* the gas-phase abstraction Ta((CH3)3CN)(N(CH3)2)3 + H → Ta((CH3)3CN)(CH3NCH2)(N(CH3)2)2 + H2: ωB97X-D3(BJ) Ta Hirshfeld charge (first product) 0.68 e, length of the new H-H bond in the second product 0.76 angstrom, Mayer bond order of the newly formed hydrogen–hydrogen bond in the second product 1.00